Simulation summary

| compound | space group | functional | calculated band gap E$_{g}$ [eV] |
|---|---|---|---|
| NaCdP (sodium cadmium phosphide) | Pnma, orthorhombic | GW (G0W0 from r2SCAN) | 0.9 |
| WHfZn$_{2}$Mg$_{2}$La$_{2}$O$_{12}$ | P2/c, monoclinic | DFT (r2SCAN) | 2.7 |
| NiBeZn intermetallic | I4mm, tetragonal | DFT (r2SCAN) | 0.0 |
| Ga$_{3}$SiCN$_{3}$ | Pm, monoclinic | hybrid DFT (HSE06) | 3.9 |
| ZnCdCa$_{3}$As$_{2}$Se$_{2}$ | R3m, rhombohedral | DD-RSH-CAM with spin-orbit coupling | 1.8 |
| SrB$_{5}$C$_{2}$N$_{2}$H$_{3}$ | Cmc2$_{1}$, orthorhombic | DFT (r2SCAN) | 1.9 |
| Mg$_{3}$Ga$_{2}$Se$_{6}$ (magnesium gallium selenide) | C2, monoclinic | hybrid DFT (HSE06) | 2.8 |
| AlS | R3m | hybrid DFT (HSE06) | 2.1 |
| La$_{3}$SbP$_{2}$ | Immm, orthorhombic | hybrid DFT (HSE06) | 0.0 |
| Sc3Hf2N | R-3m | DFT (r2SCAN) | 0.0 |
| ScMoO$_{3}$ (scandium molybdenum oxide) | Pnma, orthorhombic | DFT (r2SCAN) | 1.3 |
| SrAu2SnS4 | C2221 | an optimally tuned hybrid with spin-orbit coupling | 1.6 |